ZnHgGe2P3As [P1]
functional: PBEsol
aggregate shear-wave velocity V_S: 2.720 km s⁻¹
elastic Debye temperature θ_D: 323.4 K

orthorhombic RbAuSe [Cmcm, No. 63], substitutional Pb on the Au site (Pb_{Au}), 1 in 8
functional: r2SCAN
net μ_spin per cell: 1 μB
max. atomic spin moment m_s: 0.228 μB

tetragonal HfVGe [P4/nmm, No. 129], (001) facet, 14.4 Å film
functional: PET-OMAD-S (machine-learned potential)
surface energy σ: 1.9 J m⁻²

hexagonal V4ZnAlC2 [P-6m2, No. 187], (11-20) facet, 7.2 Å film
functional: r2SCAN
E_vac − E_F: 3.7 eV

trigonal Ti4Si2CN [P-3m1, No. 164]
functional: r2SCAN
DOS within ~0.4 eV of E_F: 0.394 states/eV per atom

triclinic Hf3Zr5N8 [P-1, No. 2], substitutional C on the N site (C_{N}) (site 2 of 4), 1 in 16
functional: N12
remark: doubtful: it includes the strain energy of another functional's geometry
substitutional energy: 1.3 eV

alpha-gallium(III) oxide, substitutional Br on the O site (Br_{O}), 1 in 24
functional: r2SCAN
substitutional energy: 7.6 eV

MgCd5S2Te4 [Cm]
functional: evGW0@PBEsol
theoretical largest E_g near the Fermi energy: 0.995 eV
theoretical energy gap between occupied and unoccupied states: 0.995 eV